DFT results

Ni2CaSi2 in I4/mmm, No. 139, r2SCAN lattice parameters and atomic positions / PBEsol / G/A (ballistic) across (001): 0.654 ×10¹⁵ S/m² / G/A (ballistic) across (100): 0.833 ×10¹⁵ S/m² / G/A (ballistic) across (110): 0.801 ×10¹⁵ S/m² / G/A (ballistic) across (101): 0.832 ×10¹⁵ S/m² / G/A (ballistic) across (111): 0.813 ×10¹⁵ S/m²
PtScGe in Pnma, No. 62, crystal structure from r2SCAN, cell edges b, a, c in order of increasing length / PBEsol / G/A (ballistic) across (001): 0.311 ×10¹⁵ S/m² / G/A (ballistic) across (100): 0.414 ×10¹⁵ S/m² / G/A (ballistic) across (010): 0.558 ×10¹⁵ S/m² / G/A (ballistic) across (110): 0.510 ×10¹⁵ S/m² / G/A (ballistic) across (101): 0.380 ×10¹⁵ S/m² / G/A (ballistic) across (011): 0.516 ×10¹⁵ S/m²
YIr2Si2 in I4/mmm, r2SCAN structure / r2SCAN+SOC / G/A (ballistic) across (001): 0.534 ×10¹⁵ S/m² / G/A (ballistic) across (100): 0.381 ×10¹⁵ S/m² / G/A (ballistic) across (110): 0.362 ×10¹⁵ S/m² / G/A (ballistic) across (101): 0.410 ×10¹⁵ S/m² / G/A (ballistic) across (111): 0.389 ×10¹⁵ S/m²
Pd3Tl2Se2 in R-3m, r2SCAN structure / PBEsol / G/A (ballistic) across (0001): 0.349 ×10¹⁵ S/m² / G/A (ballistic) across (10-10): 0.352 ×10¹⁵ S/m² / G/A (ballistic) across (11-20): 0.358 ×10¹⁵ S/m² / G/A (ballistic) across (10-11): 0.340 ×10¹⁵ S/m²
Rh4Ba3Ge16 in I4/mmm, No. 139, r2SCAN lattice parameters and atomic positions / r2SCAN / G/A (ballistic) across (001): 0.252 ×10¹⁵ S/m² / G/A (ballistic) across (100): 0.376 ×10¹⁵ S/m² / G/A (ballistic) across (110): 0.369 ×10¹⁵ S/m² / G/A (ballistic) across (101): 0.369 ×10¹⁵ S/m² / G/A (ballistic) across (111): 0.366 ×10¹⁵ S/m²
Rh2Ge in Pnma, r2SCAN structure, axes b < a < c / r2SCAN / G/A (ballistic) across (111): 0.504 ×10¹⁵ S/m²
Cu2Sb in P4/nmm, r2SCAN structure / HSE06 / G/A (ballistic) across (001): 0.544 ×10¹⁵ S/m² / G/A (ballistic) across (100): 0.686 ×10¹⁵ S/m² / G/A (ballistic) across (110): 0.675 ×10¹⁵ S/m² / G/A (ballistic) across (101): 0.639 ×10¹⁵ S/m² / G/A (ballistic) across (111): 0.646 ×10¹⁵ S/m²
GaRhLi2 in F-43m, No. 216 / TASK (remark: not checked against measurements) / G/A (ballistic) across (001): 0.801 ×10¹⁵ S/m² / G/A (ballistic) across (110): 0.755 ×10¹⁵ S/m² / G/A (ballistic) across (111): 0.759 ×10¹⁵ S/m² / average Sharvin conductance per unit area over all plane orientations: 0.775 ×10¹⁵ S/m²
Ni2SrP4 in Fddd, No. 70, structure optimized with r2SCAN, axes chosen so that c > b > a / PBEsol / G/A (ballistic) across (111): 0.315 ×10¹⁵ S/m²
NiCaGe2 in Cmcm, No. 63, r2SCAN cell and atomic positions, with b > a > c / HSE06 / G/A (ballistic) across (001): 0.629 ×10¹⁵ S/m² / G/A (ballistic) across (100): 0.524 ×10¹⁵ S/m² / G/A (ballistic) across (010): 0.430 ×10¹⁵ S/m² / G/A (ballistic) across (110): 0.529 ×10¹⁵ S/m² / G/A (ballistic) across (101): 0.573 ×10¹⁵ S/m² / G/A (ballistic) across (011): 0.624 ×10¹⁵ S/m²
Al2Au3Sr in Pnma, No. 62, structure optimized with r2SCAN, axes chosen so that a > c > b / PBEsol / G/A (ballistic) across (111): 0.361 ×10¹⁵ S/m²
Mo6LiS8 in R-3, No. 148, r2SCAN lattice parameters and atomic positions / HSE06 / G/A (ballistic) across (0001): 0.226 ×10¹⁵ S/m² / G/A (ballistic) across (10-10): 0.209 ×10¹⁵ S/m² / G/A (ballistic) across (11-20): 0.212 ×10¹⁵ S/m² / G/A (ballistic) across (10-11): 0.208 ×10¹⁵ S/m²